{"compound": "SiO₂", "space_group": "Pna2₁, no. 33", "system": "+2.4% uniaxial strain along [010]", "method": "PBEsol", "longest distance from O to its first shell of neighbours [Å]": 1.620, "mean transverse strain [%]": 0.183}
{"compound": "Ge₂Si₅", "space_group": "Cm, no. 8", "system": "at 3 GPa", "method": "HSE06", "calculated smallest direct gap [eV]": 1.244}
{"compound": "RuO4", "space_group": "C2/c", "system": "at 4 GPa", "method": "LDA", "remark": "doubtful", "hole mass (harmonic mean over directions) [m_e]": 1.372}
{"compound": "Y₃TiO₆", "space_group": "P6̄2m, no. 189", "system": "+2.25% biaxial strain in the (0001) plane, other dimensions held", "method": "MACE-MPA-0 (machine-learned potential)", "energy relative to the unstrained cell [meV/atom]": 9.558, "mean in-plane stress, positive in tension [GPa]": 3.764}
{"compound": "TiTaMoCo9", "space_group": "P4mm", "method": "PBEsol", "volume [Å³/atom]": 11.2}
{"compound": "Ni₃ZnB", "space_group": "Pm3̄m, no. 221", "method": "rSCAN", "remark": "doubtful: it includes the strain energy of another functional's geometry", "formation energy [eV/atom]": -0.13}
{"compound": "TaP", "space_group": "P6̄m2, no. 187", "system": "on the lattice of MoP", "method": "revPBE", "density of states within about 0.2 eV of the Fermi level [states/eV per atom]": 0.152, "mean Fermi velocity [10⁵ m/s]": 4.518}
{"compound": "Na₃LiNi₄F₁₂", "space_group": "Pm, no. 6", "method": "PBE+U", "magnetic moment [μB/atom]": 0.00}
{"compound": "LaYCo₄P₄", "space_group": "C2/m, no. 12", "system": "spins alternating (110) planes", "method": "WC", "magnetic moment [μB/atom]": 0.00}
{"compound": "NaAgCl2", "space_group": "P4/mmm", "method": "PBEsol+SOC", "calculated smallest direct gap [eV]": 3.019}
{"compound": "Sr₂TiNbO₆", "space_group": "P4/mmm, no. 123", "system": "+0.8% biaxial strain in the (110) plane", "method": "PBEsol", "lattice constant a [Å]": 5.603, "lattice constant c [Å]": 4.000, "density [g/cm³]": 5.450, "mean distance to the nearest neighbour [Å]": 2.144, "shortest distance from Sr to its first shell of neighbours [Å]": 2.801, "longest distance from Sr to its first shell of neighbours [Å]": 2.823}
{"compound": "Hf₂ZrS₆", "space_group": "C2/m, no. 12", "system": "+1% biaxial strain in the (001) plane, other dimensions held", "method": "PBE+D3(BJ)", "remark": "doubtful", "electron effective mass [m_e]": 0.63}